compound & symmetry & method & result \\
\hline
Gd2H4S & R-3m & r2SCAN+rVV10 & modulus of rigidity 64 GPa; Young's modulus E 155 GPa \\
La5Zn2O2 & Ima2 & r2SCAN+rVV10 & formation energy -1.47 eV/atom \\
monoclinic Rh2InAs & P21/c, no. 14 & r2SCAN+rVV10 & mean atomic volume 16.8 Å^3/atom \\
hexagonal Ba3In & P63/m, no. 176 & PBEsol & incompressibility 13 GPa \\